DFT results

compound  functional  remark  W_Rh defect formation energy with chemical potentials from solid W and solid Rh [eV]  E_segr from a like site at 4.5 Å depth to this site (negative if exothermic) [eV]
single W impurity on a lattice site in the uppermost plane of the stepped (211) surface of Rh  r2SCAN+rVV10 on rescaled rev-vdW-DF2 geometries  the same calculation in rev-vdW-DF2 missed its lab check on pure metals; the slab may have a lower magnetic state  0.00  0.86